Computed values

We ran optPBE-vdW on COS (carbonyl sulfide) in R3m and found that its theoretical band gap is 4.63 eV.

When Ba3FeTa2O9 in P-3m1 ((0001)-plane biaxial strain: +3%) is calculated with PBEsol+DMFT, the largest lasting moment of a d shell in the paramagnet is 3.860 μB and the largest instantaneous moment of a d shell is 3.882 μB.

When BAl3AsSb3 in P3m1 is calculated with PET-OMat-S (machine-learned potential), the elastic constant C44 is 24.56 GPa, the Poisson's ratio (Hill average) is 0.315, the Vickers hardness (empirical estimate) is 3.465 GPa, the longitudinal speed of sound in a polycrystal is 4.491 km/s, the transverse speed of sound in a polycrystal is 2.333 km/s and the elastic Debye temperature is 261.8 K.

We ran DFT-PBEsol on Sr2ScBiO6 in Fm-3m and found that its formation energy is -2.45 eV per atom.

When ordered Sc0.5Ga0.25Al0.25N in Cm is calculated with DFT-PBEsol, the lowest optical phonon at the zone centre (negative if imaginary) is 131.6 cm⁻¹, the mean electronic relative permittivity is 8.743 and the long-wavelength refractive index (mean over directions) is 2.957.

We ran optB86b-vdW on PbTiAs2O8 in P-3 and found that its formation energy is -1.81 eV per atom.

We ran DFT-HSE06 on PdAgZnIn in F-43m and found that its theoretical band gap is 0.00 eV.

We ran DFT-HSE06 on Li2PbSnS2Se2 in P2 (+0.75% biaxial strain in the (001) plane) and found that its theoretical band gap is 2.65 eV.

We ran DFT-r2SCAN on MgY2Ni4Si3 in P-4m2 ((110)-plane biaxial strain: +1%) and found that its strain normal to the (110) plane is -0.947 %.

We ran DFT-PBEsol on Y4Ru4Ga in C2/m and found that its volume is 20.6 Å³ per atom.

When ordered Si2.5Ge0.5C2 in Imm2 is calculated with LDA+SOC, the density of states within about 0.2 eV of the Fermi level is 0.086 states/eV per atom.

We ran DFT-PBEsol on Zr8CoNiGa2 in P422 (remark: without LO-TO splitting) and found that its highest zone-center phonon is 237 cm⁻¹.

We ran optPBE-vdW on Y2Zr2Se7 in C2/m (remark: doubtful) and found that its electron effective mass is 1.16 electron masses.

We ran DFT-r2SCAN on ZrPt6Ag in Amm2 and found that its formation energy is -0.58 eV per atom.

We ran SevenNet-l3i5 (machine-learned potential) on TlICl6 in R-3m and found that its lowest optical phonon at the zone centre (negative if imaginary) is -56.73 cm⁻¹.

When ordered CsRbAuP0.5As0.5 in Pm is calculated with DFT-PBEsol, the hole mass (harmonic mean over directions) is 1.037 m_e.

When ordered Cd0.5Hg0.5S0.5Se0.5 in P3m1 is calculated with RPA@r²SCAN (remark: doubtful: it includes the strain energy of another functional's geometry), the formation energy is -0.48 eV per atom.

We ran DFT-PBEsol on Ba3In2O5Se in P4/mmm and found that its lowest optical phonon at the zone centre (negative if imaginary) is 35.62 cm⁻¹.

When TaTcIrAl in P42/mmc is calculated with LDA (VWN), the density of states within about 0.2 eV of the Fermi level is 0.148 states/eV per atom.

We ran DFT-r2SCAN on Ag2ZnSiTe4 in I-4 and found that its volume is 29.8 Å³ per atom.

We ran LAK on SrLa2HfO6 in R-3 and found that its electron effective mass is 0.61 electron masses.

When BaO6 in C2/c (+3.6% shear strain between [001] and [010]) is calculated with BEEF-vdW, the density of states within about 0.4 eV of the Fermi level is 0.711 states/eV per atom.

When SnCu3O4 in Pc is calculated with DFT-r2SCAN, the theoretical band gap is 0.00 eV.

When Ca2Ag in I4/mcm is calculated with DFT-r2SCAN, the volume is 31.2 Å³ per atom.